Calculated properties

* amorphous SiO2 with 4.1 OH per nm², carrying the product of O-H* + Mo(PhEt)2 → O-Mo(PhEt)(PhEt·H)*, reaction Mo(PhEt)(PhEt·H)* + H2 → Mo(PhEt·H)(H2)* + PhEt (with the co-reactant's H-H bond parted), 1.45 nm² cell, gas at 10 Pa: transition-state theory on rev-vdW-DF2//r²SCAN+rVV10 (remark: not checked against measurements; a lower path may exist; a structure isn't fully relaxed; one patch of a glass that a learned potential made; the adsorbed product is no minimum; the precursor's own reaction is doubtful; the slab has a lower form; with estimated vibrations) log10 of the site-normalized net reaction rate in s⁻¹ at 150 °C, with competing channels neglected -17.6, log10 of the site-normalized net reaction rate in s⁻¹ at 250 °C, with competing channels neglected -12.8, log10 of the site-normalized net reaction rate in s⁻¹ at 350 °C, with competing channels neglected -9.5, log10 of the site-normalized net reaction rate in s⁻¹ at 450 °C, with competing channels neglected -7.1
* elementary step CH3C(C)CH3* + O* → CH3C(C)CH2* + OH* on Mo(110): harmonic transition-state theory on optB88-vdW//rev-vdW-DF2 (remark: the same calculation in rev-vdW-DF2 missed its lab check on barriers) log₁₀(k1/s⁻¹), forward step, per site with θ = 1 for each adsorbed reactant, T = 200 °C 0.2, log₁₀(k1/s⁻¹), forward step, per site with θ = 1 for each adsorbed reactant, T = 300 °C 2.4, log₁₀(k1/s⁻¹), forward step, per site with θ = 1 for each adsorbed reactant, T = 400 °C 4.0, log10 kb (s⁻¹ per site, unit coverages) at 300 °C 7.7
* wurtzite GaN(0001) film sandwiched between two Pd(111) electrodes under short-circuit boundary conditions, 8 cation planes in the film, lattice mismatch taken up by straining the fcc palladium, sharp-interface monodomain model: LDA on r²SCAN+rVV10 geometries (remark: not checked against measurements) Ez in the film (+z along the out-of-plane polarization) -1.2 MV/cm
* the gas-phase ion-pair formation e⁻ + GaMe2(acac) → GaMe2⁺ + acac⁻ + e⁻, acac: acetylacetonato: B2GP-PLYP-D3(BJ)//ωB97X-D3(BJ) (remark: not checked against measurements) 0 K thermochemical threshold energy 7.93 eV
* the gas-phase dissociation BMe2(iPr) → BMe2 + iPr: CCSD(T)//ωB97X-D3(BJ) (remark: not checked against measurements) bond cleavage energy at 0 K 4.11 eV
* perovskite CaTiO3 with 6 Y for Ca and 6 Al for Ti in 8 formula units, one quasi-random cell, stress-free, space group Pm: r²SCAN+rVV10 (remark: not checked against measurements) average distance from Ca to its bonded neighbors 2.439 Å, minimum first-shell bond length R_min of Ca 2.282 Å, effective coordination number (ECoN) of Ca 7.5, maximum calcium offset with respect to its site in the ideal structure 0.30 Å, average distance from Y to its bonded neighbors 2.374 Å, minimum first-shell bond length R_min of Y 2.244 Å
* β-SiC, tantalum replacing carbon (Ta_C), defect charge +3, off-center Ta resembling an interstitial next to a vacancy, scattering by free carriers excluded, 1e20 defects per cm³, at 300 K within the RTA: r²SCAN + T-matrix and Boltzmann transport (remark: this method missed its lab check on dopants that give free carriers; the defect's scattering is probably a little low; may not be converged in the phonon mesh) frequency up to which the spectral thermal conductivity integrates to 50% of κ_lat 1.7 THz, phonon MFP at 50% thermal conductivity accumulation 2100 nm
* As_Si at the CoSi2(111) (Si-terminated)/TaN(0001) (WC-type, N-terminated) coincidence interface, interfacial solute density of one atom per 0.86 nm², 7:12 surface cells in coincidence at 10.9°, TaN side strained by -2.2% and -2.2%: r2SCAN meta-GGA (remark: not checked against measurements; an idealized interface, with no sites tried inside the TaN; a lower structure may exist; the clean interface may be only metastable) lowest segregation energy, referenced to a substitutional site in bulk CoSi2 (negative values favour segregation) -0.34 eV
* otherwise H-passivated Ge(001)-2×1 surface, reaction AsH3(g) → AsH2* + H* (dissociative adsorption) at the two atoms of one dimer (bare Ge and bare Ge), surface supercell of 2.56 nm²: HSE06-D3(BJ)//r²SCAN+rVV10 (remark: r2SCAN+rVV10 missed its lab check on barriers) forward reaction barrier from the adsorbed state 0.70 eV, apparent barrier referenced to separated reactants -0.20 eV, reverse activation energy 1.81 eV
* non-crystalline In–Ga–Zn oxide with [In]:[Ga]:[Zn] = 1:3:6, O atom (bonded to 2 Ga and 1 Zn; 3.04 Å from the defect) at an O vacancy (charge +2; the missing O was bonded to 1 Ga and 3 Zn; nearest metals Zn at 2.1 Å, Ga at 2.3 Å, Zn at 2.5 Å, Zn at 2.6 Å and Zn at 3.1 Å): r2SCAN meta-GGA (remark: such values missed their lab check; a learned potential made the glass; includes a lasting rearrangement of the glass) ¹⁷O QCC (C_Q) 5.19 MHz, asymmetry parameter η of the electric field gradient tensor 0.77
* bare (110) face of RuAl, surface Ru atom (bonded to H, 6 Al and 4 Ru, and to 2 Si of the adsorbate; 0.2 Å above the adsorbate-free surface's top heavy atom) beside reacted trisilylamine (split into H4NSi3 (on Al and Ru) and 5 × H (on Ru)), surface coverage 1.00 nm⁻²: r²SCAN on r²SCAN+rVV10 geometries (remark: other products may be lower) ground-state Bader charge of Ru -1.56 e, Ru Bader charge (core-hole state, incl. hole charge) -1.48 e
* Y–NH2 bond cleavage in gas-phase Y(NH2): r²SCAN-D4//ωB97X-D3(BJ) (remark: not checked against measurements; an atom's spin-orbit lowering may be too small) bond cleavage energy at 0 K 3.92 eV